DFT results

Within PBEsol on HSE06 geometries, interstitial Pt in wurtzite GaN (P63mc) (charge +1, spin 1/2, about C1 symmetry, nucleus: Ga with 4 N at 1.90 to 1.95 Å, 3.6 Å from the atom with the most spin) (remark: the isotropic part lacks core polarization) is found to have a ⁶⁹Ga isotropic hyperfine coupling of -17.1 MHz and a b(⁶⁹Ga) (axial hf term, A∥ = a + 2b) of 1.63 MHz.